{"compound": "wurtzite GaN", "system": "As incorporated on the N sublattice neighboring Li incorporated on the Ga sublattice (As_{N}–Li_{Ga}), in its lowest form at each charge", "method": "DD-r2SCAN", "remark": "not checked against measurements", "lowest principal value of the elastic dipole (positive if it expands the crystal) (charge -2, Fermi level at the valence band top) [eV]": 19.9, "middle principal value of the elastic dipole (positive if it expands the crystal) (charge -2, Fermi level at the valence band top) [eV]": 19.9, "highest principal value of the elastic dipole (positive if it expands the crystal) (charge -2, Fermi level at the valence band top) [eV]": 22.8}
{"compound": "monoclinic HfO2", "system": "S incorporated on the O sublattice neighboring Cu in an interstitial position (S_{O}–Cu_{i}), in its lowest form at each charge", "method": "DD-r2SCAN", "remark": "not checked against measurements", "lowest principal value of the elastic dipole (positive if it expands the crystal) (charge -1, Fermi level at the valence band top) [eV]": 14.7, "middle principal value of the elastic dipole (positive if it expands the crystal) (charge -1, Fermi level at the valence band top) [eV]": 26.5, "highest principal value of the elastic dipole (positive if it expands the crystal) (charge -1, Fermi level at the valence band top) [eV]": 39.0}
{"compound": "3C-SiC", "space_group": "#216", "system": "B incorporated on the Si sublattice neighboring C on the Si site (B_{Si}–C_{Si}), in its lowest form at each charge", "method": "DD-r2SCAN", "remark": "the pair may not be bound; not checked against measurements", "lowest principal value of the elastic dipole (positive if it expands the crystal) (charge -1, Fermi level at the valence band top) [eV]": -23.0, "middle principal value of the elastic dipole (positive if it expands the crystal) (charge -1, Fermi level at the valence band top) [eV]": -22.8, "highest principal value of the elastic dipole (positive if it expands the crystal) (charge -1, Fermi level at the valence band top) [eV]": -22.5}